- NiAlP (F-43m): HSE06 hybrid DFT N(E) within ~0.2 eV of E_F 0.103 states/eV per atom
- TaBTe (R-3m): rVV10 calculated E_g 0.00 eV
- AgPdCuSn (I-4m2): rev-vdW-DF2 E_f -0.04 eV/atom
- ordered Hg0.75Zn0.25Te (Amm2), at 1 GPa: SOGGA11 softest optical mode frequency at q = 0 (negative if unstable) 19.70 cm^-1
- BNbO4 (F-43m): DFT-LDA ε(0) 5.3
- CaIrPd (Imma): HSE06 hybrid DFT calculated E_g 0.00 eV
- TiNBr (R-3m): rVV10 calculated E_g (direct) 1.149 eV
- NaBeP (P63/mmc): DFT (PBEsol) ε(0) 11.5
- La2CuSi3 (P-6m2), on the lattice of La2AgSi3: r2SCAN meta-GGA (remark: doubtful) electron-phonon coupling constant λ 0.515
- BeCd2S2Se (Imm2): DFT (PBEsol) E_f -0.67 eV/atom
- La3Au3Bi2SbH3 (R3): DFT (PBEsol) (remark: doubtful: the gap is so narrow that the bands may be inverted) m_e* 0.86 m₀
- Cu2MgSiTe4 (I-42m): DFT (PBEsol) (remark: doubtful) average ε_∞ 11.24, mean κ_lat (T = 300 K) 5.399 W/m-K, κ_L perpendicular to c at 300 K 5.762 W/m-K, c-axis lattice thermal conductivity at 300 K 4.674 W/m-K, directionally averaged lattice thermal conductivity at 300 K without isotope scattering 5.507 W/m-K, orientationally averaged refractive index in the long-wavelength limit 3.353
- ordered AlP0.6As0.4 (Imm2), at 4 GPa: TPSSh calculated E_g (direct) 1.978 eV
- Mg3ZnS4 (R-3m): HISS+SOC calculated E_g 3.32 eV
- ordered Na0.8K0.2H (R-3m): r2SCAN meta-GGA density 1.473 g/cc, mean nearest-neighbour distance 2.464 Å, a-axis lattice constant 3.500 Å, lattice constant c 43.38 Å, avg. NN distance at the Na site (6 neighbors) 2.441 Å
- PdNi3Si4 (Amm2): SevenNet-0 (machine-learned potential) softest optical mode frequency at q = 0 (negative if unstable) 83.05 cm^-1